| Compound | Space group | System | Theory | Remark | Result |
|---|---|---|---|---|---|
| wurtzite AlN | P63mc | Ge on N's site, charge 0, spin 1/2, about C1 symmetry, nucleus: Al with 4 N at 1.87 to 1.90 Å, 4.83 Å from the atom with the most spin | HSE06 | the sign means little, as η is near 1 | ²⁷Al quadrupolar coupling constant 2.22 MHz; η$_Q$ 0.94 |
| corundum (Al$_2$O$_3$) | - | complex formed by a substitutional N impurity at the O site and a substitutional N impurity at the O site, charge +2, spin 1, about C1 symmetry, nucleus: Al with 5 O at 1.85 to 1.97 Å and 1 N at 2.01 Å, 2.79 Å from the atom with the most spin | PBEsol on HSE06 geometries | - | ²⁷Al quadrupolar coupling constant 3.43 MHz; atomic spin population (Voronoi partitioning) 0.037 electrons |